α-cristobalite SiO₂(101) surface with 4.9 single silanol groups per nm², gain peak (mostly the bend of OH bonded to Hf and Si) in the infrared difference spectrum (after less before, reacting groups only, field normal to the surface, 20 cm-1 line width) of the step O-HfCl3* + H2S → O-HfCl2(SH)* + HCl (earlier: HfCl4 binds at O-H and loses Cl as HCl), 1.6 nm² supercell
functional: r2SCAN+rVV10
remark: not checked against measurements; the product may have lower forms
integrated absorption intensity A gained per cell, as for one IR line of equal height: 130 km/mol

clean Si(111)-2×2 with adatoms, gain peak (mostly the Si-H stretch of SiH bonded to four Si) in the infrared difference spectrum (after less before, reacting groups only, field normal to the surface, 20 cm-1 line width) of the step BH3(g) → BH2* + H* (at an adatom and the nearest rest atom (bare Si and bare Si)), 1.5 nm² cell
functional: r2SCAN+rVV10
remark: not checked against measurements; this method's intensities are noisy on Si and Ge, and weak ones by twofold or more; the product may have lower forms
integrated absorption intensity A gained per cell, as for one IR line of equal height: 60 km/mol

(0001)-oriented β-Si₃N₄ with 6.0 NH₂ and 6.0 NH surface species per nm², gain peak (mostly the N-H stretch of hydrogen-bonded NH bonded to two Si) in the infrared difference spectrum (after less before, reacting groups only, field normal to the surface, 20 cm-1 line width) of the step Mo(CO)6 → Mo(CO)5* + CO, 1.5 nm² supercell
functional: r2SCAN+rVV10
remark: not checked against measurements; the product may have lower forms
integrated absorption intensity A gained per cell, as for one IR line of equal height: 19 km/mol

Ge(100)-2×1 saturated with one OH and one H per dimer (OH groups aligned on one side of the row), gain peak (mostly the Ge-H stretch of GeH bonded to three Ge) in the infrared difference spectrum (after less before, reacting groups only, field normal to the surface, 20 cm-1 line width) of the step O-H* + Hf(NMe2)4 → O-Hf(NMe2)3* + HNMe2, 1.3 nm² supercell
functional: r2SCAN+rVV10
remark: not checked against measurements; this method's intensities are noisy on Si and Ge, and weak ones by twofold or more; the product may have lower forms
integrated absorption intensity A gained per cell, as for one IR line of equal height: 16 km/mol